Simulation summary

PBEsol on r²SCAN geometries gives one impact of a neutral 25 eV Kr atom on bare alpha-quartz SiO2(0001) capped by Si–O–Si bridges (incident along the normal, aimed at a point 0.1 Å from the highest Si atom, on a line that passes 1.57 Å from O at the top and 1.51 Å from O 0.1 Å below the top, slab at 0 K, at the moment of the greatest force on the projectile) (remark: not checked against measurements; one trajectory, not a mean) a potential energy V (zero for the slab at rest with the projectile far away) of 12.60 eV.
r2SCAN gives one impact of a neutral 50 eV Ar atom on F/Si(100)-(2×1) (two F per dimer, one on each atom) (incident at 55° from the normal, on a line that passes 1.84 Å from F 1.5 Å above the top and 1.23 Å from F 1.5 Å above the top, slab at 0 K, at the moment of the greatest force on the projectile) (remark: not checked against measurements; one trajectory, not a mean) a potential energy V (zero for the slab at rest with the projectile far away) of 12.17 eV.